When Y2FeRu3 in R-3m, No. 166 is calculated with DFT-r2SCAN, the volume per atom is 17 Å3/atom.